DFT-HSE06 predicts that monoclinic NbTaSnO₆ [Cm, No. 8] has a min. Sn–1NN distance of 2.163 Å.